Computed values

Formula, Symmetry, Case, Functional, Remark, Result
amorphous In-Ga-Zn oxide (In:Ga:Zn = 10:1:1), -, "In atom (bonded to 5 O at 2.10 to 2.28 Å), defect-free, quenched sample 5", r2SCAN with semicore states, "such values missed their lab check, which had only other elements; a learned potential made the glass", indium-115 quadrupolar coupling C_Q 242 MHz
ordered GeSe0.75S0.25, No. 2, "Pt_Ge, at the 2i position of the ordered alloy, a site surrounded by 1 S and 2 Se atoms at 2.53 Å on average", r2SCAN+rVV10 with HSE06 band edges, a further charge may be stable, "maximum stable charge state, q_max 1 e; minimum stable charge state -2 e"
bilayer of MoSiGeN4 (N-Si-N-Mo-N-Ge-N from the bottom) on MoSiGeN4 (N-Ge-N-Mo-N-Si-N from the bottom) in AbBcBbA BaAcAaB stacking, -, "site order: bottom to top, uppercase = anion", r2SCAN+rVV10, not checked against measurements, van der Waals gap (distance between facing atomic planes) 2.864 Å; interlayer shear mode (SM) frequency for rigid layers 24.9 1/cm; rigid-layer LBM frequency 33.2 1/cm
aqueous cleavage of the Si-B bond of SiH2(OH)-BH3⁻ (a cluster model of boron-doped silicon) by water (helped by NH3), -, "microsolvated by 3 additional H2O, c(etchant) = 1 mol/L, direct path without an adduct", LC-ωPBE-D3(BJ)/SMD//B3LYP-D4, this method missed its lab check, "Gibbs free energy of the reactant complex relative to the separated reactants at 25 °C 24.8 kJ/mol; first-TS Gibbs energy measured from the separated reactants, 2 H transfers, 25 °C 141.8 kJ/mol; ΔG (separated reactants → intermediate, bond uncleaved, T = 25 °C) 57.3 kJ/mol; Gibbs energy of the second transition state relative to the separated reactants (Si-O forms, Si-B breaks and 2 H transfers, 25 °C) 72.5 kJ/mol; product-complex free energy at 25 °C, referenced to the free reactants -66.6 kJ/mol"
boron nitride, No. 216, "Mn_i migration, path: the lowest for long-range travel, charge +2", HSE06, a change of spin could lower the barrier; not checked against measurements, migration energy ΔEm 2.77 eV
amorphous HfO2 layer contacted on both sides by Pt(111), -, Pt atom (bonded to 1 O at 2.00 Å and 9 Pt at 2.61 to 2.99 Å; bonded to the added O; 2.3 Å into the electrode from the electrode's outer plane) at interstitial O (2.9 Å into the electrode from the electrode's outer plane) in a stack, r2SCAN, "one small model of the interface; the stack has a lower, rebuilt form; includes a wider rearrangement of the stack", Bader charge on Pt in the ground state 0.26 e
ScAl, No. 221, "dissolved Cu, chemical potentials bounded by the elemental phases or spontaneous vacancy formation, competing compounds not considered", RPBE on r2SCAN geometries, the same calculation in r2SCAN missed its lab check; this route is in doubt, "activation energy for Al-vacancy-mediated diffusion at equilibrium under Sc-rich conditions, referenced to the most stable site 2.81 eV; activation energy for Al-vacancy-mediated diffusion at equilibrium under Al-rich conditions, referenced to the most stable site 4.12 eV"
"gallium zinc oxide (amorphous, 2 Ga per 1 Zn)", -, "O atom (bonded to 2 Ga and 1 Zn; 2.88 Å from the defect) at an O vacancy with one H 3.4 Å away (charge +1; as H on metal; the missing O was bonded to 2 Ga and 1 Zn; the metals nearest to the vacant site are Ga at 1.7 Å, Ga at 2.0 Å, Zn at 2.1 Å, Ga at 3.3 Å and Zn at 3.4 Å)", r2SCAN, "not checked against measurements; a learned potential made the glass; without the cell's charged background, about 0.2 eV higher per unit of positive charge; with the core hole its sign may differ", "O 1s binding energy shift in the initial-state approximation, relative to the O mean in the pristine film -0.49 eV; initial-state chemical shift of the O 1s XPS binding energy from the same atom's defect-free value -0.34 eV"
rock-salt magnesium oxide, -, "Hg_Mg, spin magnetic moments of 1 and 0 μB in charge states -1 and -2, respectively", HISS, -, "generalised configuration coordinate offset ΔQ between the -1 and -2 charge states 1.27 amu^½ Å; largest atom displacement on changing charge state, -1/-2 0.09 Å"
monoclinic hafnium oxide, No. 14, "Sc_Hf-Nb_Hf, charge -1, spin 1/2, about C1 symmetry, nucleus: O with 1 Nb at 2.04 Å and 2 Hf at 2.04 to 2.14 Å, 2.04 Å from the atom with the most spin", r2SCAN on HSE06 geometries, -, quadrupolar coupling constant χ of oxygen-17 -1.35 MHz; net spin within the atom's Voronoi cell 0.029 electrons
AlH(CH3)F adsorbed on Al/Ru-terminated RuAl(110), -, -, rev-vdW-DF2, "some starts fell apart, so it may be short-lived", minimum bond length from adsorbed-species aluminum to surface ruthenium 2.51 Å; minimum Al(ads)-Al(surf) bond distance 2.74 Å; minimum bond length from adsorbed-species fluorine to surface aluminum 1.96 Å; minimum bond length from adsorbed-species hydrogen to surface ruthenium 1.68 Å; aluminum–carbon bond length in the adsorbate 1.95 Å; carbon–hydrogen bond length in the adsorbate 1.10 Å
amorphous In-Ga oxide (In:Ga = 2:1), -, "O atom (bonded to 2 In and 2 Ga; 3.97 Å from the defect) at an O vacancy (charge 0; the missing O was bonded to 1 In and 2 Ga; nearest metals Ga at 1.5 Å, In at 2.1 Å, Ga at 2.1 Å, In at 3.0 Å and In at 3.5 Å)", r2SCAN, "such values missed their lab check; a learned potential made the glass; the sign means little, as η is near 1", oxygen-17 quadrupolar coupling C_Q 1.67 MHz; η (EFG) 0.92